Computed values

crystal & system & functional & remark & result \\
\hline
hydroxylated hexagonal La$_{2}$O$_{3}$(0001) (10.0 OH/nm²) & Hf atom (in C6H18HfN3; bonded to 3 N, and to 3 O of the surface) of the adsorbed product of the step O-H* + Hf(NMe2)4 → O-Hf(NMe2)3* + HNMe2, adsorbed at an areal density of 0.83/nm² & r²SCAN ΔSCF on r²SCAN+rVV10 geometries & not checked against measurements; one of several forms of this termination; the surface is metastable, as it has a lower form; the product may have lower forms; less sure for a transition metal in a compound & initial-state part of the Hf 4f7/2 shift (relative to Hf bonded to 4 N in gaseous Hf(NMe2)4) -0.67 eV \\
clean Ge(100)-p(2×2) surface with asymmetric dimers & Hf atom (in C6H18HfN3; bonded to 3 N, and to 2 Ge of the surface) of the adsorbed product of the step Hf(NMe2)4 → Hf(NMe2)3* + NMe2*, adsorbed at an areal density of 0.78/nm² & r²SCAN ΔSCF on r²SCAN+rVV10 geometries & not checked against measurements; the product may have lower forms; less sure for a transition metal in a compound & initial-state part of the Hf 4f7/2 shift (relative to Hf bonded to 4 N in gaseous Hf(NMe2)4) 2.47 eV \\
H/Si(100)-(2×1) (1 ML, one H per dimer atom) & Hf atom (bonded to 4 Cl and H) of intact adsorbed HfCl4, adsorbed at an areal density of 0.85/nm² & r²SCAN ΔSCF on r²SCAN+rVV10 geometries & not checked against measurements; less sure for a transition metal in a compound & initial-state contribution to the Hf 4f7/2 core-level shift relative to Hf bonded to 4 Cl in gas-phase HfCl$_{4}$ -0.33 eV \\
β-Si$_{3}$N$_{4}$ (0001) facet functionalized with NH$_{2}$ at 6.0/nm² and NH at 6.0/nm² & Hf atom (bonded to 4 F, and to N of the surface) of intact adsorbed HfF4, adsorbed at an areal density of 0.67/nm² & r²SCAN ΔSCF on r²SCAN+rVV10 geometries & not checked against measurements; less sure for a transition metal in a compound & initial-state contribution to the Hf 4f7/2 core-level shift relative to Hf bonded to 4 F in gas-phase HfF$_{4}$ -1.98 eV \\
Si$_{0.5}$Ge$_{0.5}$(100)-(2×1):H with one H per dimer atom & Hf atom (bonded to 4 Cl and H) of intact adsorbed HfCl4, adsorbed at an areal density of 0.82/nm² & r²SCAN ΔSCF on r²SCAN+rVV10 geometries & not checked against measurements; one random arrangement of the alloy; less sure for a transition metal in a compound & initial-state contribution to the Hf 4f7/2 core-level shift relative to Hf bonded to 4 Cl in gas-phase HfCl$_{4}$ -0.36 eV \\
bare MgO(100) & Hf atom (bonded to 4 Cl, and to O of the surface) of intact adsorbed HfCl4, coverage 0.71 per nm² & r²SCAN ΔSCF on r²SCAN+rVV10 geometries & not checked against measurements; a bond of the surface opens; less sure for a transition metal in a compound & initial-state contribution to the Hf 4f7/2 core-level shift relative to Hf bonded to 4 Cl in gas-phase HfCl$_{4}$ -1.46 eV \\